DFT-HSE06 gives C49 ZrSi2 (under 6 GPa) a lowest optical phonon at the zone centre (negative if imaginary) of 171.2 cm⁻¹.

r2SCAN+rVV10 predicts that SnTi2Te6 (C2/m) has a volume of 30.0 Å³/atom.